Formula & Symmetry & System & Theory & Remark & Result \\
\hline
zircon-type ZrSiO$_4$ & - & defect pair of a La atom occupying a Zr lattice site and a P atom occupying a Si lattice site, in its lowest form at each charge & DD-r²SCAN & its two charges lie on unlike sites or axes; not checked against measurements & transition level above valence band (0/-2) 6.72 eV; pressure coefficient of the transition level's height above the valence band (0/-2) 22 meV/GPa; pressure coefficient of the transition level's depth below the conduction band (0/-2) 5 meV/GPa \\
HZO & No. 7 & Y atom occupying a Zr lattice site, polar orthorhombic phase, Hf and Zr in alternate (001) planes, charge +1, spin 1, about C1 symmetry, nucleus: O with 2 Hf at 2.06 to 2.34 Å, 1 Zr at 2.18 Å and 1 O at 2.34 Å, 2.93 Å from the atom with the most spin & HSE06 & a lower, rearranged state exists & principal ¹⁷O hyperfine value (smallest in size) 1.40 MHz; principal ¹⁷O hyperfine value (middle in size) 5.50 MHz; principal ¹⁷O hyperfine value (largest in size) -72.9 MHz; core-polarization part of the isotropic ¹⁷O hyperfine coupling 23.3 MHz \\